Computed values

CsAuCdTe2 (space group Cmme) by DFT-HSE06 -> lowest q = 0 optical phonon frequency ν_opt (minus sign if imaginary) 24.53 cm^-1
In3Ga4P6As (space group R3m), biaxial ε_∥ = -1.5%, (0001) plane by DFT-HSE06 (remark: without LO-TO splitting) -> highest phonon wavenumber at q = 0 (without LO–TO splitting) 391 cm^-1
ZnTlAlSe3Te (space group P1), (001) biaxial strain, ε_∥ = -1.5%, ε_⊥ = 0 by DFT-HSE06 -> theoretical minimum direct energy gap 1.320 eV, strain energy 3.326 meV per atom, direction-averaged in-plane stress σ_ip (positive for tension) -1.321 GPa
Hf3TiSe5Te3 (space group P3m1) by HISS -> mean density of states in a window of roughly ±0.4 eV centred on E_F 0.166 states/eV per atom